{"formula": "RbTlIn6Ga4O16", "sg": "P2/m", "xc": "r2SCAN", "G [GPa]": 65, "Young's modulus E [GPa]": 171}
{"formula": "Fe2CoAs", "sg": "F-43m", "xc": "r2SCAN", "ΔEf [eV atom⁻¹]": 0.0}
{"formula": "K4Ta2Se9", "sg": "Pc", "xc": "SCAN", "calculated density [g/cm3]": 4.00}
{"formula": "gadolinium sesquisulfide (Gd2S3)", "sg": "Pnma", "xc": "r2SCAN, with faces that a learned potential relaxed and DFT didn't", "E_f (5 nm NP, from slabs relaxed by MLIP, not DFT) [eV atom⁻¹]": -2.184}
{"formula": "Cu2GeTeS2", "sg": "Imm2", "case": "H interstitial defect", "xc": "r2SCAN, against HSE06's band edges", "defect donor level below the conduction band edge [eV]": 0.40, "ionization energy of the deepest defect level, measured from the nearer band edge [eV]": 0.40, "EA − EV [eV]": 0.60, "formation energy of interstitial H⁺ with the Fermi level at the valence band maximum [eV]": 1.07}
{"formula": "Ir4BeB3(100)", "sg": "I4/mcm", "xc": "PBEsol", "electron work function [eV]": 4.9}
{"formula": "MgMnMo3O8", "sg": "P63mc", "xc": "r2SCAN+U", "B0 [GPa]": 168}
{"formula": "Ba3Nb2VO9", "sg": "P-3m1", "xc": "HSE06", "calculated electronic band gap [eV]": 0.5}